At the r²SCAN level, low-density amorphous InGaZnO4 (mass density 5.24 g/cm³) containing an O_i defect (peroxo site, q = 0 geometry: d(O–Ga) = 1.89 Å, d(O–Zn) = 2.11 Å, d(O′–Ga) = 1.93 Å, d(O′–Zn) = 2.18 Å) (remark: a learned potential made the glass; not checked against measurements, and a related check on crystals missed; a single hole may be bound too weakly; one site in one model; a lower form of another sort isn't counted; the holes would rather be in the valence band) shows a transition level ε(-/2-) measured down from the CBM of 1.49 eV and a transition level ε(-/2-) measured from the VBM of -0.14 eV.